Computed values

compound  symmetry  system  functional  remark  result
α-quartz SiO2  P3221  Mg on Si's site next to S on O's site, charge +1, spin 1/2, about C1 symmetry  r2SCAN on HSE06 geometries  this charge is never the stable one  sum of Mg atomic spin populations 0.00 electrons; sum of O atomic spin populations 0.34 electrons; sum of S atomic spin populations 0.65 electrons; sum of Si atomic spin populations 0.01 electrons
monoclinic ZrO<sub>2</sub>  -  complex formed by a substitutional nitrogen impurity at the oxygen site and a substitutional magnesium impurity at the zirconium site, charge +2, spin 1/2, on the O site with 3 Zr at a mean 2.09 Å, about C1 symmetry  r2SCAN on HSE06 geometries  -  sum of Mg atomic spin populations 0.02 electrons; sum of N atomic spin populations 0.54 electrons; sum of O atomic spin populations 0.38 electrons; sum of Zr atomic spin populations 0.06 electrons